Computed values

[r²SCAN+rVV10] Co2PtNi (space group P4/mmm), -2.4% biaxial strain in the (001) plane: total magnetic moment per atom = 1.2 μB per atom
[r²SCAN] Y2FeC (space group Immm), spins ferromagnetic: total magnetic moment per atom = 0.4 μB per atom
[PBEsol+SOC] CrRh4 (space group I4/m, #87) (remark: doubtful: the run may have ended in a false, metastable or unconverged electronic or spin state): total magnetic moment per atom = 0.0 μB per atom
[PBEsol] MnFe2Ni8 (space group C2/m, #12): total magnetic moment per atom = 1.2 μB per atom
[r²SCAN] MnCu5Al (space group P4/mmm, #123), keeping the MnAu5Al lattice: total magnetic moment per atom = 0.0 μB per atom
[TM] YMn2B6 (space group Immm, #71): total magnetic moment per atom = 0.2 μB per atom
[HSEsol] Fe5Al3 (space group Im-3m), -1% biaxial strain in the (001) plane: total magnetic moment per atom = 1.6 μB per atom
[r²SCAN] Yb2Eu2Bi2O (space group I4/mmm, #139), +1.5% (001) biaxial strain (remark: 4f moments left out): total magnetic moment per atom = 2.0 μB per atom